clean, unfunctionalized surface of amorphous HfO2, reaction [C6H6N]* + Ru(tmm)(CO)3 → [C6H6N]Ru(tmm)(CO)2* + CO (Ru(tmm)(CO)3 = tricarbonyl(trimethylenemethane)ruthenium) at a full inhibitor layer of aniline (bound by aniline → C6H6N* + H*; 1.7 per nm²), 10 Pa gas pressure, 1.19 nm² cell by transition-state theory on ωB97M-V//r2SCAN+rVV10 (remark: not checked against measurements; an unconfirmed saddle; one patch of a glass that a learned potential made; with estimated vibrations) => log10(k/s⁻¹) from the adsorbed state at 250 °C -7.2
amorphous SiO2 with 4.1 OH per nm², reaction O-[C3H9Si]* + Mn(iPr-amd)2 → O-Mn(iPr-amd)* + [C3H9Si]iPr-amd (Mn(iPr-amd)2 = bis(N,N'-diisopropylacetamidinato)manganese) at a full inhibitor layer of (dimethylamino)trimethylsilane (bound by SiMe3(NMe2) + H* → SiC3H9* + C2H7N; 2.8 per nm²), less one molecule per cell,, 1.45 nm² cell, gas at 10 Pa by transition-state theory on optB88-vdW//r2SCAN+rVV10 (remark: not checked against measurements; a higher saddle may lie on the way; an unconfirmed saddle; crowded by its periodic images; one patch of a glass that a learned potential made; the slab has a lower form; with estimated vibrations) => log10(k/s⁻¹) from the adsorbed state at 250 °C -18.0
bare TiN(100) surface, reaction [C5H7O2]* + Mo(CO)6 → [C5H7O2]Mo(CO)5* + CO at a full inhibitor layer of acetylacetone (enol) (bound by Hacac → C5H7O2* + ½ H2; 3.4 per nm²), less one molecule per cell,, 10 Pa gas pressure, 1.78 nm² cell by transition-state theory on optB88-vdW//r2SCAN+rVV10 (remark: not checked against measurements; from a constrained structure, not a true saddle; with estimated vibrations) => log10(k/s⁻¹) from the adsorbed state at 250 °C -11.3
bare (111) face of copper, reaction AlEt3 → C6H14Al* + H* (by C-H scission; AlEt3 = triethylaluminium) at a full inhibitor layer of butanethiol (bound by BuSH → C4H9S* + ½ H2; 6.1 per nm²), 10 Pa gas pressure, 1.48 nm² cell by transition-state theory on rev-vdW-DF2//r2SCAN+rVV10 (remark: not checked against measurements; a surface atom is drawn up, over an unknown barrier; from a constrained structure, not a true saddle; with estimated vibrations) => log10(k/s⁻¹) from the adsorbed state at 250 °C -15.1
Si-H/NH-terminated β-Si3N4(0001) (6.0 and 6.0 nm⁻², respectively), reaction N-H* + Ru(dmbd)(CO)3 → N-Ru(CO)3(dmbd·H)* (Ru(dmbd)(CO)3 = tricarbonyl(2,3-dimethylbutadiene)ruthenium), 10 Pa gas pressure, 1.50 nm² cell by transition-state theory on ωB97M-V//r2SCAN+rVV10 (remark: r2SCAN+rVV10 missed its lab check on sticking probabilities; a lower path may exist; with estimated vibrations) => log10(k/s⁻¹) from the adsorbed state at 250 °C -18.3
bare (110) face of tungsten, reaction Hf(NMe2)4 → Hf(NMe2)3* + NMe2* (Hf(NMe2)4 = tetrakis(dimethylamido)hafnium) at a full inhibitor layer of dichlorodimethylsilane (bound by SiMe2Cl2 → SiC2H6* + 2 Cl*; 2.0 per nm²), 10 Pa gas pressure, 1.48 nm² cell by transition-state theory on rev-vdW-DF2//r2SCAN+rVV10 (remark: not checked against measurements; the inhibitors move aside, over an unknown barrier; with estimated vibrations) => log10(k/s⁻¹) from the adsorbed state at 250 °C 0.6
bare Ru(0001), reaction Ru(tmm)(CO)3 → Ru(tmm)(CO)2* + CO* (Ru(tmm)(CO)3 = tricarbonyl(trimethylenemethane)ruthenium) at a full inhibitor layer of (tert-butyl)(dimethylamino)dimethylsilane (bound by SiMe2(tBu)(NMe2) → SiC8H20N* + ½ H2; 1.9 per nm²), 1.57 nm² cell, gas at 10 Pa by transition-state theory on rev-vdW-DF2//r2SCAN+rVV10 (remark: not checked against measurements; from a constrained structure, not a true saddle; the inhibitors move aside, over an unknown barrier; the rate leaves out the wait in a deeper state, so may be far too fast; the top may be a constrained point on the way into the layer; with estimated vibrations) => log10(k/s⁻¹) from the adsorbed state at 250 °C -4.1
H/Si0.5Ge0.5(100)-(2×1) (two H per dimer, one on each atom), reaction Si-H* + SiH3Cl → Si-Cl* + SiH4, 10 Pa gas pressure, 1.22 nm² cell by transition-state theory on optB88-vdW//r2SCAN+rVV10 (remark: r2SCAN+rVV10 missed its lab check on sticking probabilities; one random arrangement of the alloy; with estimated vibrations) => log10(k/s⁻¹) from the adsorbed state at 250 °C -2.7